When initially bare GaAs(110), after adsorbing 0.7 HF per nm² (1.35 nm² cell) is calculated with r²SCAN+rVV10 (remark: from a provisional projection), the average As-Ga back-bond ICOHP before surface modification (bonds that stay intact, surface As that receives 1 added H) is -5.25 eV and the back-bond strength as mean ICOHP after modification, intact As–Ga bonds of surface As bonded to 1 added H is -4.79 eV.
When H-adsorbed β-Ga2O3(010) (rearranged, initially bare, 14.6 atoms/nm²) (in-plane supercell area: 1.37 nm2) is calculated with r²SCAN+rVV10 (remark: a rebuilt layer, which a real surface needn't reach; from a provisional projection), the average O-Ga back-bond ICOHP before surface modification (bonds that stay intact, surface O that receives 1 added H) is -5.69 eV and the back-bond strength as mean ICOHP after modification, intact O–Ga bonds of surface O bonded to 1 added H is -5.02 eV.